a Se vacancy with added NH near the interface of amorphous HfO2 on monolayer WSe2, 1.6 Å into the monolayer WSe2 from interface 1 | TASK (remark: one site in one model; one charge is only metastable; the passivant doesn't stay bonded at the defect; the same calculation in HSE06 missed its lab check) | transition level above valence band of monolayer WSe2 (+2/+1) -0.17 eV | transition level above valence band of monolayer WSe2 (+1/0) -0.12 eV | transition level above valence band of monolayer WSe2 (0/-2) 1.64 eV
O vacancy near the interface of amorphous Al2O3 on monolayer WSe2, 5.5 Å from interface 2 in a-Al2O3, coordinated by 3 Al | TASK (remark: one site in one model; includes a wider rearrangement of the stack; an unsure charge correction; a lower structure may be missing; the same calculation in HSE06 missed its lab check) | transition level above valence band of monolayer WSe2 (+2/0) 1.24 eV
H at an interstitial site near the interface of h-BN on monolayer WSe2, 3.3 Å into the h-BN from interface 2, bonded to 1 N at charge +1, bonded to 2 B at charge -1 | TASK (remark: one site in one model; a metastable level in HSE06; includes a wider rearrangement of the stack; not converged with the cell's size; the same calculation in HSE06 missed its lab check) | transition level above valence band of monolayer WSe2 (0/-1) 0.39 eV